Calculated properties

We ran revTPSS on monoclinic Ba$_{2}$TlNbO$_{6}$ (C2/m, #12) (remark: doubtful: it includes the strain energy of another functional's geometry) and found that its energy relative to the I4/m structure is 0.10 meV/atom.